Sm₂Si₂O₇(101̄) slab (P2₁/c) by DFT-r2SCAN -> surface formation energy 0.78 J m⁻²
Re2C (P63/mmc), (10-12) surface by DFT-r2SCAN -> surface formation energy 3.99 J m⁻²
Si₂ON₂(100) slab (Cmc2₁) by DFT-r2SCAN -> surface formation energy 2.72 J m⁻²
MnFe₅(015) slab (Amm2) by DFT-r2SCAN -> surface formation energy 2.14 J m⁻²
Ca₂Ga₂O₅(011) slab (Pbca) by DFT-r2SCAN -> surface formation energy 1.27 J m⁻²
BaBS₃(112) slab (P1), alternative termination by DFT-r2SCAN -> surface formation energy 0.30 J m⁻²
Mg₂GeS₄(001) slab (I4̄) by DFT-r2SCAN (remark: perhaps lowered by a distortion) -> surface formation energy 0.63 J m⁻²
LaBi₃Te₆(101̄) slab (P2₁/m) by r²SCAN+rVV10 -> surface formation energy 0.31 J m⁻²
Sc₄CS₂(010) slab (Cmmm) by DFT-r2SCAN -> surface formation energy 0.98 J m⁻²
Th₂Au₃Al₄Si₂(101) slab (Cmmm) by DFT-r2SCAN -> surface formation energy 1.54 J m⁻²
Y6CoBi2 (P-62m), (21-30) surface, no spin by DFT-r2SCAN -> surface formation energy 0.90 J m⁻²
Ba₃TiNb₄O₁₅(111̄) slab (Pc) by DFT-r2SCAN -> surface formation energy 1.00 J m⁻²
Ca₂CdZnS₄(110) slab (I4̄2m) by DFT-r2SCAN -> surface formation energy 0.51 J m⁻²
Cu₂B₂Te₃Se(111̄) slab (C2) by DFT-r2SCAN -> surface formation energy 0.30 J m⁻²
Mg₂Ir₆B(100) slab (Fm3̄m) by DFT-r2SCAN -> surface formation energy 2.54 J m⁻²
CaSn₂O₄(103) slab (Imma) by DFT-r2SCAN -> surface formation energy 0.70 J m⁻²
In₂Se₃(100) slab (Cc) by r²SCAN+rVV10 (remark: perhaps lowered by a distortion) -> surface formation energy 0.47 J m⁻²
ScAl7N8 (Cm), (023) surface by DFT-r2SCAN -> surface formation energy 2.19 J m⁻²
Cu2ZnGeTe2S2 (P1), (100) surface by DFT-r2SCAN -> surface formation energy 0.38 J m⁻²
Tm4NiAl (F-43m), (100) surface, no spin by DFT-r2SCAN -> surface formation energy 1.37 J m⁻²
Cu₂MgSiSe₂S₂(111̄) slab (C2) by DFT-r2SCAN -> surface formation energy 0.48 J m⁻²
Y₂CTe(101̄0) slab (P6₃/mmc) by r²SCAN+rVV10 -> surface formation energy 0.95 J m⁻²
CsAsOF₄(111̄) slab (P2₁/c) by r²SCAN+rVV10 -> surface formation energy 0.23 J m⁻²
InPF₆(32̄1̄2) slab (R3̄) by r²SCAN+rVV10 -> surface formation energy 0.22 J m⁻²
NaSb(100) slab (P2₁/c) by DFT-r2SCAN -> surface formation energy 0.18 J m⁻²
InGaS3 (P61), (11-20) surface by r²SCAN+rVV10 -> surface formation energy 0.56 J m⁻²
Y₄Pd₂InGe₄(201̄) slab (C2/m) by DFT-r2SCAN -> surface formation energy 1.26 J m⁻²
Hf₂TiO₆(110) slab (P4₂/mnm) by DFT-r2SCAN -> surface formation energy 0.94 J m⁻²
Y₂FeSi₂(201̄) slab (C2/m) by DFT-r2SCAN -> surface formation energy 1.02 J m⁻²
HfZr₂C₂(100) slab (Fddd) by DFT-r2SCAN -> surface formation energy 1.95 J m⁻²
Ir₂ZrSi(130) slab (Cmcm) by DFT-r2SCAN -> surface formation energy 2.13 J m⁻²
ZnGa₂S₄(112) slab (P4̄2m) by DFT-r2SCAN -> surface formation energy 0.61 J m⁻²